Computed values

r2SCAN+rVV10 gives Ag3 Mg1 Sn1 in R3̄m a compression modulus of 83 GPa. r2SCAN+rVV10 gives Ba1 Ca1 O6 Ti2 in Amm2 a compression modulus of 107 GPa. r2SCAN+rVV10 gives La5 Te4 Zn1 in I4/m a compression modulus of 57 GPa. r²SCAN gives K2 O9 Si3 Ti1 in P6₃/m a compression modulus of 80 GPa. r2SCAN+rVV10 predicts that La2 Mn1 Sb4 in P4̄m2 has a compression modulus of 60 GPa. r2SCAN+rVV10 predicts that Ag3 As2 Sr1 in C2/m has a compression modulus of 70 GPa. r²SCAN predicts that O7 Sn1 V2 in Pa3̄ has a compression modulus of 67 GPa. r2SCAN+rVV10 predicts that Cd2 Cu1 Ga1 Se4 in I4̄ has a compression modulus of 63 GPa. LDA predicts that Al1 Ga3 N4 in Pm has a compression modulus of 205 GPa. r²SCAN gives Al1 Au11 Ca1 in C2/m a compression modulus of 123 GPa. r²SCAN predicts that Ba2 I1 P1 in R3̄m has a compression modulus of 28 GPa. r²SCAN predicts that MgFeIr in Imma has a compression modulus of 149 GPa.